* bare (111)-oriented iridium surface, surface Ir atom (bonded to 9 Ir, and to W of the adsorbate; 0.1 Å above the adsorbate-free surface's top heavy atom) beside the adsorbed product of the step WCl5 → WCl4* + Cl*, coverage = 0.98/nm2: r2SCAN ΔSCF on r2SCAN+rVV10 geometries (remark: its lab check passed, but had no case like this; the product may have lower forms) BE(Ir 4f7/2) relative to the Fermi edge with single-line experimental calibration 60.77 eV, Ir 4f7/2 relative binding energy (substrate line set to zero) -0.04 eV, initial-state contribution to the Ir 4f7/2 core-level shift relative to the substrate peak -0.23 eV, final-state (screening) contribution to the Ir 4f7/2 binding energy shift from the substrate line 0.19 eV